VSe5, molybdenum atom occupying a vanadium lattice site in a sheet, on 1 of 6 sublattice sites; r2SCAN+D3(BJ) (remark: doubtful); average DOS within approximately ±0.4 eV of the Fermi level 0.318 states/eV per atom
tetradymite (Bi2Te2S); rVV10; unit-cell edge length a 4.336 Å; c lattice constant 30.30 Å; vs measured: a = 4.238, c = 29.589 Å (tetradymite)
MnBi2S4 (I41/amd), silver atom occupying a manganese lattice site, on 1 of 4 sublattice sites; DFT-r2SCAN; total spin moment ms of the cell 4 μ_B; largest single-site spin moment (m_max) 4.351 μ_B
Hf5Fe4Pd (P4/mmm); DFT-PBEsol (remark: without LO-TO splitting); top zone-centre optical mode 240 cm-1
TiSnS4 (Pnc2), aluminum atom occupying a tin lattice site, on 1 of 4 sublattice sites; DFT-PBEsol; average DOS within approximately ±0.4 eV of the Fermi level 0.359 states/eV per atom
MnCu2Ga (Fm-3m); DFT-PBEsol; bulk modulus B0 142 GPa
ScSCl (Pmmn), sheet, 1-layer; TASK; CBM depth below vacuum 4.2 eV
Sn4Si12C4Ge11P (Cm); DFT-HSE06; average DOS within approximately ±0.4 eV of the Fermi level 0.081 states/eV per atom